First-principles data

When the magnesium-boron pair (MgGa–BGa) in wurtzite GaN (No. 186) (charge 0, C1 symmetry, local vibrational mode: the 8th highest of 9, in a phonon gap) is calculated with r²SCAN, the share of the mode's kinetic energy (on an N 1.55 Å from the defect's B) is 0.28, the share of the mode's kinetic energy (on the defect's B) is 0.25, the share of the mode's kinetic energy (on an N 1.53 Å from the defect's B) is 0.13, the share of the mode's kinetic energy (on an N 1.49 Å from the defect's B) is 0.11, the share of the mode's kinetic energy (on a nearby Mg) is 0.03 and the angle of the motion from the c axis (for the defect's B) is 60 degrees.